First-principles data

r2SCAN+D3(BJ)-ATM run on orthorhombic ordered Hf₀.₂₅Ti₀.₇₅O₂ in Immm finished: hole conductivity effective mass (directional harmonic mean) = 2.254 mₑ
r2SCAN+D3(BJ)+SOC run on orthorhombic O in Cmme (remark: doubtful) finished: hole conductivity effective mass (directional harmonic mean) = 1.780 mₑ
DFT (PBEsol) run on monoclinic Zn₄Pb₃S₇ in Cm finished: hole conductivity effective mass (directional harmonic mean) = 1.050 mₑ
r2SCAN+rVV10 run on monoclinic CdPb₂O₂I₂ in C2/m finished: hole conductivity effective mass (directional harmonic mean) = 1.074 mₑ, shear modulus (VRH average) = 17.00 GPa, aggregate Young's modulus Y (VRH) = 43.51 GPa, Voigt-Reuss-Hill Poisson ratio ν_VRH = 0.280
r2SCAN meta-GGA run on rhombohedral ZnLuPO in R-3m finished: hole conductivity effective mass (directional harmonic mean) = 0.362 mₑ
vdW-DF3-opt1 run on orthorhombic NbCs₃O₂S₂ in Imm2 (remark: doubtful) finished: hole conductivity effective mass (directional harmonic mean) = 2.817 mₑ
r2SCAN+D3(BJ) run on orthorhombic C₂Cl₄N₃P in Cmcm, at 1 GPa finished: hole conductivity effective mass (directional harmonic mean) = 1.627 mₑ
DFT (PBEsol) run on rhombohedral Ga₆InP₃As₄ in R3m, +1% biaxial strain in the (0001) plane finished: hole conductivity effective mass (directional harmonic mean) = 0.119 mₑ, strain energy = 2.055 meV/atom, average of the two in-plane principal stresses (tension taken as positive) = 1.570 GPa
r2SCAN meta-GGA run on ε-Bi₂O₃ in Pccn, -1.2% biaxial strain in the (001) plane finished: hole conductivity effective mass (directional harmonic mean) = 0.794 mₑ, strain energy = 2.047 meV/atom, average of the two in-plane principal stresses (tension taken as positive) = -1.190 GPa
DFT (PBEsol) run on tetragonal Na₃SeO₄F in I4/mcm (remark: doubtful) finished: hole conductivity effective mass (directional harmonic mean) = 2.374 mₑ
SCAN+rVV10 run on MgCN2 in R-3m finished: hole conductivity effective mass (directional harmonic mean) = 1.161 mₑ
r2SCAN meta-GGA run on tetragonal Nb₂La₂BaO₉ in I4/mmm, -0.5% uniaxial strain along [100] finished: hole conductivity effective mass (directional harmonic mean) = 1.704 mₑ, strain energy = 0.321 meV/atom, uniaxial stress (tension positive) = -1.331 GPa
r2SCAN meta-GGA run on A-type Gd₂O₃, -0.8% biaxial strain in the (11-20) plane finished: hole conductivity effective mass (directional harmonic mean) = 1.021 mₑ, largest on-site spin moment = 6.750 μB
r2SCAN+rVV10 run on triclinic PSnF₇ in P-1 (remark: doubtful) finished: hole conductivity effective mass (directional harmonic mean) = 3.774 mₑ
DFT-LDA run on wurtzite ZnTe in P6₃mc, -2.4% biaxial strain in the (10-10) plane, other dimensions held finished: hole conductivity effective mass (directional harmonic mean) = 0.219 mₑ [measured: unstrained ZnTe (phase not stated): hole mass = 0.6 m_e (300 K, zincblende and wurtzite not distinguished)]
DFT-LDA run on triclinic C₁₀H₁₀F₂CdN₆O₂ in P-1 finished: hole conductivity effective mass (directional harmonic mean) = 2.931 mₑ